Simulation summary

compound  symmetry  method  formation energy [eV/atom]
Nb₅Ga  P2/m  r2SCAN+D3(BJ)  -0.16
CaAs₂S₃O  Cm  GGA-PBEsol  -0.89